Calculated properties

r2SCAN+rVV10 run on NaBaIF2 (P4mm) finished: principal component of the electric field gradient at the fluorine site = 0.47 ×10²¹ V/m², ηQ(F) = 0.10
r2SCAN+rVV10 run on TiSbS4 (P2/m) finished: T_lum (film thickness 10 nm) = 57 %, hyperbolic bandwidth = 0.52 eV, absorptive part ε2 of the interband dielectric function averaged from 800 to 2500 nm = 4.9